We ran r2SCAN+rVV10 on ReF$_{7}$ (space group P-1) and found that its theoretical electronic band gap is 2.9 eV.

We ran DFT-HSE06 on KErSnBr6 (space group P312) (remark: 4f levels left out) and found that its theoretical electronic band gap is 4.3 eV.

We ran DFT-HSE06 on YBr$_{2}$Cl (space group C2/m) and found that its theoretical electronic band gap is 5.0 eV.

We ran DFT-HSE06 on orthorhombic Tb₂TiO₅ (remark: 4f levels left out) and found that its theoretical electronic band gap is 5.2 eV.

When Co3RhSe8 (space group C2/m) is calculated with DFT-HSE06, the theoretical electronic band gap is 0.0 eV.

We ran r2SCAN+rVV10 on CaCd3I8 (space group R-3m) and found that its theoretical electronic band gap is 2.5 eV.

When RbTbSnBr6 (space group P312) is calculated with DFT-HSE06 (remark: 4f levels left out), the theoretical electronic band gap is 4.2 eV.

When VZrSr$_{2}$O$_{6}$ (space group P-1) is calculated with DFT-HSE06, the theoretical electronic band gap is 2.4 eV.

When CdZnMnTe3 (space group Imm2) is calculated with DFT-HSE06, the theoretical electronic band gap is 2.3 eV.

We ran DFT-HSE06 on RbLiCu$_{2}$(SO$_{4}$)$_{2}$(OH)·H$_{2}$O (space group Cm) and found that its theoretical electronic band gap is 0.8 eV.

We ran DFT-HSE06 on RuY$_{2}$Si (space group P2$_{1}$/m) and found that its theoretical electronic band gap is 0.0 eV.

We ran DFT-HSE06 on NbMnLaSrO$_{6}$ (space group Pc) and found that its theoretical electronic band gap is 3.4 eV.